Q: What does PET-MAD-S 1.6 (machine-learned potential) give for Ba2SrTiMoO8 (R3m) (remark: doubtful: the cell and its end members may not have kept one structure)?
A: The mixing energy relative to Ba3TiMoO8 and Sr3TiMoO8 in the R3m structure is 13.75 meV atom⁻¹.